Simulation summary

Calculations on a SnSSe/SnSe2 van der Waals bilayer sliding from AbC AbC to AbC BcA stacking, upper SnSSe layer with S facing SnSe2, Se facing vacuum and Sn in between (stacking listed bottom to top, anions in uppercase, layers strained to a common in-plane lattice constant) with optB86b-vdW (remark: not checked against measurements) yield a lattice parameter a of 3.789 Å, a change in the electrostatic potential rise from the vacuum below to the vacuum above of 102.8 mV and a switchable out-of-plane polarization P_2D (half the absolute change in dipole per area) of 0.455 pC/m.
Calculations on Ca on Ga's site next to Cd on Ga's site in wurtzite GaN (P63mc) (net spin 1 μB at charge -1 and 0 μB at charge -2, in a metastable form at charge -2) with r²SCAN (remark: the pair isn't bound at some charges; this method missed its lab check) yield an ε(−1/−2) − E_v of 0.93 eV and an E_c − ε(−1/−2) of 1.43 eV.
Calculations on NH2 adsorbed on the Ir(111) surface with 1.9 preadsorbed Cp ligands per nm² (slab area 1.61 × 10⁻¹⁴ cm² per cell) with rev-vdW-DF2 (remark: the layer rearranges into a lower form than its reference) yield a nearest surface Ir distance from adsorbate N of 2.11 Å and a N–H bond length in the adsorbate of 1.02 Å.
Calculations on the band of the rock of CH3 bonded to Si (mixed with the antisymmetric Si-C stretch of CH3 bonded to Si; the 3rd highest in wavenumber of 3 such; one mode per cell) at the reacting site before the step O-SiMe3* + BCl3 → O-BCl2* + SiMe3Cl (earlier: SiMe3(NMe2) binds at O-H and loses NMe2 as HNMe2) on hydroxylated α-cristobalite SiO2(101) (single silanols, 4.9 OH/nm²) (computational cell 1.6 nm² in area) with PBEsol (remark: not checked against measurements; rough, from few k-points) yield an I_IR per cell (in-plane, x + y) of 12 km/mol.
With RPBE//rev-vdW-DF2, we obtain for Ir(CH2CCH2)(ads) → Ir(ads) + CH2CCH2(ads) on IrSi(011) (b < a < c), Si termination, Si precoverage 16.5 nm⁻² (slab area 1.57 × 10⁻¹⁴ cm² per cell) (remark: this method puts whole depositions too far uphill; the surface itself rearranges) a reaction energy with each species adsorbed separately of -1.24 eV.
Calculations on the Mn_Co-N_i pair in Co (Fm-3m, no. 225) (108-site cell, d_pair = 1.91 Å, 4 host neighbors in common, CN(N–Co) = 5) with r²SCAN (remark: the functionals find different magnetic states) yield an atomic magnetic moment of manganese of 3.21 μB and an atomic magnetic moment of nitrogen of 0.09 μB.
With LAK on r²SCAN geometries, we obtain for a Ga atom (bonded to 6 O at 1.87 to 2.15 Å) in amorphous In-Ga-O with In:Ga = 2:1 (no defects, quench #4) (remark: such values missed their lab check; a learned potential made the glass) a ⁷¹Ga QCC (C_Q) of -13.0 MHz.
With PBE0-D3(BJ)//ωB97X-D3(BJ), we obtain for the entrance-channel complex of the gas-phase Sn(CH3)4 + O → Sn(CH2)(CH3)3 + OH abstraction (spin multiplicity 3) (remark: not checked against measurements) a relative enthalpy at 298 K (vs. separated reactants) of -3.0 kJ mol⁻¹.
With PW6B95-D3(BJ)//ωB97X-D3(BJ), we obtain for the reactant complex of the gas-phase oxidative addition CuCp + HCl → CuHCpCl (singlet) (remark: not checked against measurements) a relative enthalpy at 298 K (vs. separated reactants) of -63.5 kJ mol⁻¹.
Calculations on the reaction O-H* + Si2Cl6 → O-Si(SiCl3)Cl2* + HCl (first ligand exchange; SiCl3 = trichlorosilyl) on Si0.5Ge0.5(100) bearing OH at every dimer Si and H at every dimer Ge, on alternate sides of the dimer row (slab model with a 1.22 nm² lateral cell) with ωB97M-V//r²SCAN+rVV10 with a CCSD(T) cluster correction (remark: r2SCAN+rVV10 missed its lab check on barriers; one random arrangement of the alloy) yield an E_a from the adsorbed state of 0.69 eV, a transition-state energy relative to the separated reactants of 0.04 eV, a reverse barrier from the adsorbed products of 1.09 eV and an overall activation energy, largest rise from any state to a later one, with desorption included of 0.69 eV.
With DD-r²SCAN, we obtain for a nearest-neighbor Si_Al–Ga_Al pair in AlN (most stable geometry for each charge state) (remark: not checked against measurements) a relaxation volume for q = +1, E_F at the VBM of -1.5 Å^3, a relaxation volume ΔV_rel of the +1 charge state, Fermi energy at the conduction band edge of 5.5 Å^3, a dΔE_f/dε for (001) in-plane biaxial strain (positive in tension), q = +1, ε_F = 0 at the VBM of 153 meV/%, a strain derivative of the defect formation energy for uniaxial stress along [100] (tensile strain positive), charge state +1, E_F at the VBM, minimum over defect orientations of 53 meV/% and a formation energy change per unit tensile strain under [100] uniaxial stress, highest value over orientations, q = +1, E_F at the valence band maximum of 55 meV/%.
Calculations on a surface F atom (bonded to Al, and to Al of the adsorbate; 0.3 Å above the adsorbate-free surface's top heavy atom) beside intact adsorbed AlMe2(OiPr) on amorphous Al2O3 with 7.2 F atoms/nm² (adsorption density 0.90 nm⁻²) with r²SCAN on r²SCAN+rVV10 geometries (remark: one small patch, and a learned potential made the glass; the surface is metastable, as it has a lower form; a bond of the surface opens) yield a ground-state QTAIM charge of F of -0.89 e and a final-state partial charge on F from Bader analysis, including the charge of the core hole of -0.06 e.
With rev-vdW-DF2, we obtain for a bilayer of GaSe-type GaInSe2 (Se-Ga-In-Se from the bottom) on SnSe2 sliding from AbC AbbA to AbC BccB stacking (stacking listed bottom to top, anions in uppercase, layers strained to a common in-plane lattice constant) (remark: not checked against measurements; sensitive to the choice of valence shells) an interlayer binding energy (in AbC AbbA stacking) of 17.20 meV/Å², a ΔE_s per unit cell, starting from AbC AbbA stacking of 24.95 meV per unit cell, an area-normalized sliding barrier for sliding away from AbC AbbA stacking of 1.923 meV/Å², a sliding energy barrier per cell from AbC BccB stacking of 14.57 meV per unit cell and a peak interlayer shear stress (out of AbC AbbA stacking) of 405 MPa.
Calculations on an In atom (bonded to 5 O; to 6 O without the defect; 2.80 Å from the defect) at an O vacancy holding one H (charge -1; as H on metal; the missing O was bonded to 4 In; nearest metals In at 1.9 Å, In at 2.0 Å, In at 2.3 Å, In at 2.9 Å and Zn at 3.7 Å) in amorphous In-Zn-O with In:Zn = 5:1 with HSE06 on r²SCAN geometries (remark: such values missed their lab check, which had only other elements; a learned potential made the glass; it may ionize in a larger cell; metals trap two of the electrons, and in HSE06 such forms are almost never as stable as charge +1) yield an indium-115 quadrupolar coupling C_Q of 236 MHz.
With ωB97X-D3(BJ), we obtain for the gas-phase ligand exchange In(CH3)3 + Si(CH3)3(N(CH3)2) → In(N(CH3)2)(CH3)2 + Si(CH3)4 a length of the reacting In–C bond in the first reactant of 2.15 Å, a MBO of the reacting In–C bond in reactant 1 of 1.03, a Hirshfeld partial charge on the In atom of the first reactant of 0.60 e, a separation between the Si and N atoms of the second reactant's reacting bond of 1.74 Å, a Mayer's bond order for the reacting silicon-nitrogen bond in the second-listed reactant of 1.07 and a Hirshfeld charge at the Si center of the second reactant of 0.41 e.
Calculations on an O atom (bonded to C) of intact adsorbed CO on TiN(111) with a complete NH monolayer at the would-be N positions (adsorption density 1.08 nm⁻²) with r²SCAN+rVV10 (remark: an idealized termination; a bond of the surface opens) yield an interatomic distance between bonded O and C atoms of 1.17 Å and a vertical position with respect to the top non-H surface atom prior to adsorption of 2.5 Å.